DFT results

Q: What does transition-state theory on optB88-vdW//r2SCAN+rVV10 give for the reaction O-[C3H9Si]* + InCp → O-In* + [C3H9Si]C5H5 (InCp = (cyclopentadienyl)indium) at a full inhibitor layer of (dimethylamino)trimethylsilane (bound by SiMe3(NMe2) + H* → SiC3H9* + C2H7N; 2.5 per nm²), less one molecule per cell, on OH-terminated amorphous HfO₂ (6.7 OH nm⁻²) (10 Pa gas pressure, 1.19 nm² cell) (remark: not checked against measurements; one patch of a glass that a learned potential made; with estimated vibrations)?
A: The common logarithm of the net per-site reaction rate in s⁻¹ at 150 °C, competition from other reactions ignored is -20.5, the common logarithm of the net per-site reaction rate in s⁻¹ at 250 °C, competition from other reactions ignored is -16.5 and the common logarithm of the net per-site reaction rate in s⁻¹ at 350 °C, competition from other reactions ignored is -13.7.

Task: estimate the transition-state theory on optB88-vdW//r2SCAN+rVV10 result for HfCl4 adsorbed on a full inhibitor layer of phenylphosphonic acid (bound by PhPO3H2 → PC6H6O3* + ½ H2; 2.0 per nm²), less one molecule per cell, on pristine W(110) (10 Pa gas pressure, 1.48 nm² cell) (remark: not checked against measurements; with estimated vibrations).
Answer: common logarithm of the fraction of sites occupied by the intact molecule at equilibrium at 250 °C, disregarding reactions 0.0

Q: What does r2SCAN+rVV10 give for (cyclopentadienyl)tris(dimethylamido)hafnium adsorbed on a full inhibitor layer of (dimethylamino)dimethyl(octyl)silane (bound by SiMe2(nOct)(NMe2) + H* → SiC10H23* + C2H7N; 2.8 per nm²), less one molecule per cell, on OH-terminated amorphous SiO₂ (4.1 OH nm⁻²) (cell footprint 1.45 nm²) (remark: a better pose may have been missed; one patch of a glass that a learned potential made; the reference layer relaxed to a lower form; the slab has a lower form)?
A: The interatomic distance of the closest molecule–inhibitor hydrogen–hydrogen pair is 2.17 Å, the precursor Hf height above the top non-hydrogen atom of the undisturbed layer is -0.9 Å and the adsorbate net charge from Bader analysis is 0.02 e.

Q: What does transition-state theory on r2SCAN+rVV10 give for the reaction [CH3O]* + Mo(CO)6 → [CH3O]Mo(CO)5* + CO at a full inhibitor layer of trimethoxy(propyl)silane (bound by Si(nPr)(OMe)3 → SiC5H13O2* + CH3O*; 1.7 per nm²), less one molecule per cell, on bare (100) face of TiN (10 Pa gas pressure, 1.78 nm² cell) (remark: not checked against measurements; an upper limit; other bonds change too; with estimated vibrations)?
A: The common logarithm of the net per-site reaction rate in s⁻¹ at 150 °C, competition from other reactions ignored is 4.2, the common logarithm of the net per-site reaction rate in s⁻¹ at 250 °C, competition from other reactions ignored is 4.2 and the common logarithm of the net per-site reaction rate in s⁻¹ at 350 °C, competition from other reactions ignored is 4.1.